Calculated properties

orthorhombic VWSi₄ (Cmmm) by PBEsol -> lowest optical phonon at the zone centre (negative if imaginary) 177.3 cm⁻¹
SiGeN2O (Cc) by r2SCAN -> volume 13 Å³/atom
orthorhombic CoPd₂Ni (Pmm2), Fe substituting for Co (Fe_{Co}), 25% Fe-doped by PBEsol -> density of states within about 0.4 eV of the Fermi level 1.126 states/eV per atom, spin polarisation near the Fermi level -58.56 %, net spin moment of the cell 13.72 μB, largest spin moment on one atom 2.995 μB
hexagonal MgBi (P6̄m2), (112̄0) face, 9.1 Å thick film by PBE+D3(BJ) (remark: doubtful: it includes the strain energy of another functional's geometry) -> surface energy 0.5 J/m2